According to r²SCAN, SrScZrAs$_{3}$ (space group P2$_{1}$/m) has a formation energy of -1.42 eV per atom.